Simulation summary

Task: estimate the HSE06 ΔSCF on r²SCAN+rVV10 geometries result for a C atom (bonded to 2 H, C and Ru) of intact adsorbed (2,4-dimethylpentadienyl)(ethylcyclopentadienyl)ruthenium on dried non-crystalline SiO2 with strained, surface-exposed Si and free OH at an areal density of 1.4 nm⁻² (adsorbate coverage of 0.69 per nm²) (remark: not checked against measurements; one small patch, and a learned potential made the glass; the surface is metastable, as it has a lower form).
Answer: core-level C 1s binding-energy shift (relative to C bonded to 2 H, C and Ru in gaseous Ru(EtCp)(dmpd)) 1.44 eV